gas-phase reaction SiCl3(CH2CH2CH3) + Si(OSiH3)3 → SiCl2(CH2CH2CH3) + SiCl(OSiH3)3, second reactant: a molecular model of an E′ centre, which is a threefold Si with an unpaired electron; surface modeled: silica
functional: ωB97X-D3(BJ)
entropy of the doublet transition state relative to the separated reactants at 298 K and 1 bar: -226.5 J/(mol K)
zero-point vibrational energy contribution to the enthalpy of activation from separated reactants along the doublet path: 6.1 kJ mol⁻¹

CH<sub>3</sub>CH<sub>2</sub>CH<sub>2</sub>CH<sub>2</sub> adsorbed on the Al/Ni-terminated NiAl(110) surface
functional: optB88-vdW//rev-vdW-DF2
remark: the same calculation in rev-vdW-DF2 missed its lab check
E<sub>form</sub> using CH<sub>4</sub> gas and H<sub>2</sub> gas as references: 2.59 eV

pentatitanium trisilicide in P6<sub>3</sub>/mcm, one O atom captured by the Ti monovacancy, the lowest of the inequivalent Ti sites, O next to 5 Ti, including the vacancy's formation, O taken from O2 gas, removed Ti referred to the pure element
functional: PBEsol on rescaled r²SCAN geometries
remark: not checked against measurements; a site further from the vacancy may bind it more
dissolution energy neglecting zero-point vibrations: -2.08 eV
solution energy including r2SCAN zero-point energy: -2.05 eV

a-In–Ga–Zn–O with cation ratio In:Ga:Zn = 1:1:4, H atom (of a hydroxyl; nearest O at 1.002 and 1.64 Å; its O has Zn at 2.00 Å (which has 4 O), Zn at 2.03 Å (4 O), Zn at 2.08 Å (6 O)) at interstitial H (charge +1; as a hydroxyl; nearest metals Zn at 2.4 Å, Zn at 2.4 Å, Zn at 2.5 Å, Zn at 2.7 Å and Zn at 2.8 Å)
functional: HSE06 on r²SCAN geometries
remark: such values missed their lab check, which had only other elements; a learned potential made the glass
²H C_Q: 0.189 MHz
quadrupole asymmetry parameter η: 0.01

2H-aluminum nitride, zinc at an interstitial site, charge state +2
functional: GGA-PBEsol
nearest-neighbor Zn–Al distance: 2.33 Å
Zn–Al stretching force constant for the nearest Al atom: 8.4 eV/Å²
d(Zn–Al) for the 2nd–3rd nearest Al atoms: 2.43 Å
bond-stretching force constant between zinc and each of its 2nd to 3rd closest aluminum atoms: 6.4 eV/Å²
zinc–aluminum separation for the 4th to 5th closest neighbouring aluminum atoms: 2.47 Å
radial spring constant between zinc and the 4th to 5th closest aluminum atoms: 5.9 eV/Å²

α-cristobalite SiO<sub>2</sub>(101) surface with 4.9 single silanol groups per nm², surface O atom (bonded to H and Si, and to Hf of the adsorbate; level with the adsorbate-free surface's top heavy atom) beside the adsorbed product of the step O-HfCl2(OH)* + H2O → O-HfCl(OH)2* + HCl (earlier: HfCl4 binds at O-H and loses Cl as HCl, then H2O replaces the grafted group's Cl with OH, releasing HCl), adsorbed at a surface density of 0.61 × 10¹⁴ per cm²
functional: PBEsol ΔSCF on r²SCAN+rVV10 geometries
remark: its lab check passed, but had no case like this; the product may have lower forms
O 1s binding energy (referenced to the vacuum level of the adsorbate-free surface, calibrated to one measured line): 539.59 eV
O 1s CLS relative to the substrate component: 1.64 eV

silicon oxycarbide (amorphous, 9 at% C, 0 at% H, model formula Si<sub>42</sub>C<sub>10</sub>O<sub>64</sub>), one Cl2 molecule, site of lowest insertion energy in one supercell, nearest atom of the unperturbed glass 3.28 Å from its center, tightest contact Cl–O 2.73 Å
functional: r²SCAN on r²SCAN+rVV10 geometries
remark: not checked against measurements; the glass is a bond-switching model; for the intact gas, which may also react with the glass
incorporation energy relative to the isolated gas species (negative if bound): -0.24 eV

e + CF3OCHF2 → F + CHF2OCF2+ + 2e (dissociative ionization, gas phase), parent molecule: difluoromethyl trifluoromethyl ether
functional: B2GP-PLYP-D3(BJ)//ωB97X-D3(BJ)
remark: this method's mean absolute error is over its lab check's limit
thermodynamic threshold (T = 0 K): 13.12 eV

amorphous Al2O3 with 7.2 OH per nm², reaction O-H* + MoO2Br2 → O-MoOBr2(OH)*, 1.11 nm² cell
functional: optB88-vdW//r²SCAN+rVV10
remark: not checked against measurements; one patch of a glass that a learned potential made; the slab has a lower form
adsorbed-product state energy with respect to the isolated reactants: -0.99 eV

polar orthorhombic ZrO<sub>2</sub> (space group Pca2_1) with 3.12% of the cations replaced by Mg and 6.25% by Nb, zero stress, single Zr<sub>29</sub>Nb<sub>2</sub>MgO<sub>64</sub> SQS, single domain, axis 1 ∥ long axis, axis 3 ∥ P (fluorite reference)
functional: r²SCAN+rVV10
clamped-ion e33: 0.65 C/m2
internal-strain contribution to the piezoelectric constant e33: -2.36 C/m2
clamped-ion component C33 of the elastic tensor: 424 GPa

amorphous InGaZnO4, Ga atom (neighbours O at 1.90, 1.91, 1.91 and 2.01 Å; H at 1.73 Å; nearest metal Zn at 3.05 Å; 1.73 Å from the defect) at an O vacancy holding one H (charge +1; as H on metal; the missing O was bonded to 3 In and 1 Ga; nearest metals Ga at 1.9 Å, In at 2.2 Å, In at 2.4 Å, In at 2.6 Å and Ga at 3.6 Å)
functional: r²SCAN
remark: not checked against measurements; a learned potential made the glass; without the cell's charged background, about 0.2 eV higher per unit of positive charge; with the core hole its sign may differ
Ga 1s binding energy shift in the initial-state approximation, relative to the Ga mean in the pristine film: 0.65 eV
defect-induced initial-state shift in the Ga 1s binding energy of the same atom: 0.33 eV

(0001) surface of β-Si<sub>3</sub>N<sub>4</sub> with 6.0 NH<sub>2</sub> nm⁻² and 6.0 NH nm⁻², etch step (*N)SiF3 + NH3(g) → *NH + SiF3(NH2)(g) (NH3 breaking the last Si-N back bond; once the site has reacted with 2 HF), 1.50 nm^2 surface supercell
functional: ωB97M-V//r²SCAN+rVV10 with a CCSD(T) cluster correction
remark: r2SCAN+rVV10 missed its lab check on barriers; a higher saddle may lie on the way; the by-product is still bonded; the saddle covers only a later part of the step; the saddle covers only part of the step
barrier for the reverse step, starting from the adsorbed products: 0.65 eV